First-principles data

* amorphous mixed oxide of indium, gallium and zinc in the atomic proportions 10:1:1, O atom (neighbours Zn at 2.06 Å (which has 5 O), In at 2.10 Å (5 O), In at 2.17 Å (6 O), In at 2.19 Å (6 O)), defect-free, quenched sample 5, 1 eV broadening, energy scale calibrated to ZnO's measured peak: r²SCAN with half a core hole (remark: not checked against measurements; a learned potential made the glass) absolute height of the 1st of 3 peaks in the oxygen K-edge absorption spectrum 1.14 Mb, X-ray absorption cross-section σ at the 2nd of 3 O K-edge peaks 0.76 Mb, O K-edge XAS peak height (absolute cross section, 3rd of 3 peaks) 0.78 Mb
* reaction Mo((CH3)3CN)2(N(CH3)2)2* → Mo((CH3)3CN)(N(CH3)2)2* + (CH3)3CN* on Si-terminated tetragonal MoSi2(112) precovered with 4.8 Cl per nm², 1.65 nm² cell: rev-vdW-DF2 (remark: this method missed its lab check on clean surfaces' barriers; the surface itself rearranges; the layer rearranges into a higher form than its reference, and a lower one may exist; the clean surface was searched harder than the layer; only an estimate, as no saddle converged; it binds differently on the clean surface; the clean surface's value is doubtful) coverage-induced shift of the transition-state energy from its clean-surface value, both relative to the gas phase 2.15 eV
* R3m phase of InGaZnO4 with niobium impurities occupying 6.25% of the indium lattice sites (7.7×10²⁰ per cm³), crystal with Ga and Zn in separate layers, periodic array of neutral dopants, at the undoped r2SCAN lattice, site symmetry 3m, no spin-orbit coupling: TASK on r²SCAN geometries (remark: not checked against measurements; another form is close in energy, and other methods may prefer it; one dopant per cell can't show mixed charge states; dopant states pin the Fermi level, so the carrier count is an estimate) number of free electrons per dopant atom 0.82
* SiO2 on polar-face GaN, O vacancy (charge 0; 4.1 Å into the amorphous SiO2 from the interface at the N face (000-1) of GaN; nearest its centre are Si at 1.2 Å, Si at 1.5 Å and O at 2.1 Å) in a stack: PBEsol on HSE06 geometries (remark: atoms' shifts narrowly missed their lab check; one small model of the interface) defect-induced O 1s core-level binding energy shift (initial-state approximation, single atom at 2.6 Å from the defect centre, higher-valued of 2 groups there) 0.03 eV, initial-state O 1s BE with the defect minus that without it, for one atom 2.8 Å from the defect center 0.10 eV, initial-state Si 2p BE with the defect minus that without it, for one atom 3.2 Å from the defect center 0.06 eV, initial-state Si 2p BE with the defect minus that without it, for one atom 3.3 Å from the defect center -0.04 eV, initial-state Si 2p BE with the defect minus that without it, for one atom 3.5 Å from the defect center 0.05 eV, initial-state O 1s BE with the defect minus that without it, for one atom 3.5 Å from the defect center -0.04 eV
* hydroxylated monoclinic HfO2(-111), with 2.3 terminal OH and 2.3 bridging OH per nm², band of the O-Si stretch of SiH bonded to Hf and two O (one mode per cell) at the reacting site after the step O-H* + SiH3(NSi2H6) → O-SiH3* + disilazane, 1.3 nm² cell: rev-vdW-DF2 (remark: the product may have lower forms) mean bond distance of the stretching bonds 1.735 Å
* monoclinic ZrO2 (space group P21/c), N on O's site next to Ti on Zr's site, in its lowest form at each charge: DD-r²SCAN (remark: not checked against measurements) relaxation volume at charge +2, Fermi level at the top of the valence band -3.3 Å3, defect relaxation volume in charge state +2 at E_F = E_CBM -2.6 Å3
* Ir(111) (clean surface), Co atom (in C11H10Co2O5; bonded to 4 C and Co, and to Ir of the surface) of the adsorbed product of the step CCTBA → CO* + C11H10Co2O5* (CCTBA dissociates at its Co-C bond), coverage 0.98 per nm²: r²SCAN ΔSCF on r²SCAN+rVV10 geometries (remark: its lab check passed, but had no case like this; its calibration, in a metal, may not carry over; the product may have lower forms; less sure for a transition metal in a compound) binding energy of the Co 2p3/2 photoemission line (zero at the Fermi level, calibrated using one measured line) 778.59 eV
* amorphous gallium-zinc oxide (2:1 Ga:Zn), H atom (neighbours Ga at 1.72 Å (which has 4 O), Ga at 1.73 Å (3 O); nearest O at 2.73 and 2.81 Å) at an O vacancy holding one H (charge -1; as H on metal; the missing O was bonded to 2 Ga and 1 Zn; nearest metals Ga at 1.8 Å, Ga at 1.9 Å, Ga at 3.1 Å, Ga at 3.1 Å and Zn at 3.3 Å): LAK on r²SCAN geometries (remark: such values missed their lab check, which had only other elements; a learned potential made the glass; metals trap two of the electrons) ²H quadrupolar coupling constant (C_Q) 0.075 MHz, EFG asymmetry parameter η 0.19
* interstitial O atom in the vicinity of the a-HfO2/a-In2O3 interface, 2.3 Å into the amorphous In2O3 from interface 2, bonded to 1 In + 1 O at charge +2, bonded to 3 In at charge -2: TASK (remark: one site in one model; the defect moves or rebonds away from this site; not converged with the cell's size; its depth differs with its charge; the same calculation in HSE06 missed its lab check) effective correlation energy U_eff at charge state 0 0.68 eV, effective correlation energy U_eff at charge state -1 -0.08 eV
* sphalerite zinc telluride, C_Te defect, charge -2: r²SCAN + T-matrix (remark: not checked against measurements; the defect's scattering is probably a little low; a charged defect's resonance can depend on the cell's size) ν_res, lowest resonant scattering frequency of phonons, sharp or broad, from phase shifts 2.4 THz
* HCOOH* → HCOO* + H* on Ru(0001) at a MeCp precoverage of 1.9 nm⁻², 1.59 nm² cell: harmonic transition-state theory on rev-vdW-DF2 (remark: this method missed its lab check on clean surfaces' barriers; any barrier to entering the layer is left out) log10 of the unblocked reaction probability per gas-surface encounter at 300 °C (no blocking by the layer) 0.0
* hexagonal lanthanum(III) oxide, Al_La–V_O center, charge -1, at a 4-fold site of O, C1 but nearly Cs symmetry, local vibrational mode: the highest of 2: r²SCAN (remark: its lab check passed, but had no case like this) harmonic frequency ω 587 cm-1, harmonic frequency ω with an O atom 1.84 Å away from the defect's Al labeled as ¹⁸O instead of ¹⁶O 581 cm-1
* wurtzite aluminium nitride (space group P63mc), Ca_Al–Zr_Al center, charge -1, spin 1/2, about Cs symmetry, nucleus: Ca with 4 N at 2.19 to 2.26 Å, part of the defect, 3.23 Å from the atom with the most spin: HSE (remark: the isotropic part lacks core polarization) principal ⁴³Ca hyperfine coupling smallest in magnitude -0.53 MHz, ⁴³Ca hyperfine tensor eigenvalue of intermediate absolute value 1.41 MHz, ⁴³Ca hyperfine tensor eigenvalue of largest absolute value 1.81 MHz
* hydroxyl-terminated β-Ga2O3(010), 5.8 terminal OH and 5.8 bridging OH per nm², reaction O-InCl2* + H2O → O-InCl(OH)* + HCl (co-reactant's ligand exchange; following O-H* + InCl3 → O-InCl2* + HCl; the grafted In is bonded to one O and two OH of the surface), 1.37 nm² cell: r²SCAN+rVV10 (remark: this method missed its lab check on barriers; the barrier may be largely the molecule's release from another site) activation energy from the adsorbed state 1.09 eV, transition state energy with respect to the isolated reactants 0.18 eV, energy barrier of the reverse surface reaction, from adsorbed products 0.17 eV, overall barrier height, largest energy difference between any state and a later, higher one, counting desorption 1.29 eV
* CuCl2 surface with (001) orientation, reaction Cu(NH2)2* → Cu vacancy + Cu(NH2)2(g) at a top Cu atom (originally bonded to 4 Cl), 1.67 nm² cell: r²SCAN+rVV10 (remark: not checked against measurements; a lower magnetic state may exist; another spin state is close in energy; its electronic state is in doubt) desorption energy of the volatile etch product 3.72 eV
* near-interface indium dangling bond (backed by two arsenic atoms and one oxygen atom) in a stack of HfO2 on indium-terminated InAs(001), 0.3 Å into the InAs from interface 1, the upper cation-terminated (001) face of InAs against HfO2, total charge 0, reaction: In• + HCl → In-Cl + H: r²SCAN (remark: one path at one site in one model; the released atom ends up bonded, not free; the start is hardly a minimum; only H's modes are counted, with one too many at the saddle; not checked against measurements) ZPE correction to the forward barrier (H) -0.024 eV, zero-point energy contribution to the forward reaction barrier for deuterium -0.017 eV, zero-point energy correction to the reverse barrier for hydrogen -0.078 eV, ZPVE correction to the reverse reaction barrier with D -0.055 eV, change in reaction energy due to zero-point energy, for hydrogen 0.055 eV, ZPE correction to the reaction energy (D) 0.039 eV
* interstitial O in amorphous In-Ga-Zn oxide (In:Ga:Zn = 3:2:1), mean over 4 sites with 1 In + 2 Ga around the defect's anion, Fermi level at the conduction band minimum, against ½O2: HSE (remark: a learned potential made the glass; not checked against measurements, and a related check on crystals missed) E_f (q = -2) -1.04 eV
* rutile GeO2 (space group P42/mnm), Cl on O's site next to a vacancy of O, in the lowest form on its migration path: GGA-PBEsol (remark: not checked against measurements) lowest principal value of the elastic dipole tensor for q = +1, E_F = E_VBM (positive = expansive) -2.3 eV, elastic dipole P_mid (intermediate eigenvalue, positive for outward expansion of the crystal), charge +1, E_F = VBM 12.0 eV, largest elastic dipole eigenvalue at charge +1, Fermi energy at the valence-band maximum (positive if the lattice expands) 18.5 eV
* amorphous mixed oxide of indium, gallium and zinc in the atomic proportions 5:1:3, In atom (bonded to 5 O; 3.72 Å from the defect) at an O vacancy (charge 0; the missing O was bonded to 4 In; nearest metals In at 1.8 Å, In at 1.9 Å, In at 1.9 Å, In at 3.6 Å and In at 3.7 Å): r²SCAN (remark: not checked against measurements; a learned potential made the glass; with the core hole its sign may differ) initial-state In 1s binding energy relative to the average for indium in the defect-free film 0.34 eV, defect-induced initial-state shift in the In 1s binding energy of the same atom 0.01 eV
* Pt(111) (clean surface), surface Pt atom (bonded to 9 Pt, and to O of the adsorbate; level with the adsorbate-free surface's top heavy atom; one of 2 alike) beside the adsorbed product of the step OMe* → O* + CH3* (earlier: OMe is adsorbed alone), coverage 0.94 per nm²: PBEsol ΔSCF on r²SCAN+rVV10 geometries (remark: the program warned about the relaxation's electronic state; the product may have lower forms) binding energy of the Pt 4f7/2 photoemission line (zero at the Fermi level, calibrated using one measured line) 71.25 eV, Pt 4f7/2 CLS relative to the substrate component 0.19 eV
* amorphous mixed oxide of indium, gallium and zinc in the atomic proportions 4:1:1, In atom (bonded to 5 O and 1 H; to 5 O without the defect; 1.95 Å from the defect) at an O vacancy with one H 2.6 Å away (charge -1; as H on metal; the missing O was bonded to 3 In and 1 Zn; the metals nearest to the vacant site are Ga at 1.7 Å, In at 1.7 Å, In at 2.5 Å, In at 2.9 Å and Zn at 3.2 Å): r²SCAN (remark: not checked against measurements; a learned potential made the glass; metals trap two of the electrons, and in HSE06 such forms are almost never as stable as charge +1; without the cell's charged background, about 0.2 eV higher per unit of positive charge; with the core hole its sign may differ) initial-state In 1s binding energy relative to the average for indium in the defect-free film 0.14 eV, defect-induced initial-state shift in the In 1s binding energy of the same atom 0.22 eV
* amorphous In-Zn oxide (In:Zn = 5:1), In atom (bonded to 5 O; 2.87 Å from the defect) at interstitial H (charge -1; as a hydroxyl; nearest metals In at 2.4 Å, Zn at 2.5 Å, In at 2.7 Å, In at 2.9 Å and In at 2.9 Å): r²SCAN (remark: such values missed their lab check, which had only other elements; a learned potential made the glass; it may ionize in a larger cell; metals trap two of the electrons, and in HSE06 such forms are almost never as stable as charge +1) ¹¹⁵In C_Q 126 MHz, EFG asymmetry parameter η 0.83
* titanium aluminum nitride (Ti2AlN) (space group P63/mmc), Zn_N defect: r²SCAN q_Bader(Zn) -1.34 e, μ(Zn) 0 μ_B, trace of the relaxation volume tensor 18.3 Å3, minimum Zn-Ti distance 2.31 Å
* fluorinated m-ZrO2(-111), F areal density 18.0 × 10¹⁴ cm⁻², reaction Zr(NH2)* + F* + NH3(g) → Zr(NH2)2* + HF(g) at a top Zr atom (originally bonded to 6 F; already out on the surface, 6.4 Å from its lattice site), in a rebuilt form of the surface, 1.33 nm² cell: r²SCAN+rVV10 (remark: not checked against measurements; a state may be metastable; includes a rearrangement of the surface; the surface has many rebuilt forms, and lower ones may exist; the surface is metastable, as it has a lower form) reaction energy of the ligand's uptake 0.95 eV